1. MoSSe, 2D slab: LDA (remark: doubtful) ionization potential (IP) 6.2 eV
2. ScAlO3, (010) film, about 8 Å thick (on the ordered crystal's own axes), with Ga for the outermost Sc: HSE06 ionization potential (IP) 7.4 eV